When MgCN2 in P63/mmc is calculated with r²SCAN, the bulk elastic modulus is 106 GPa.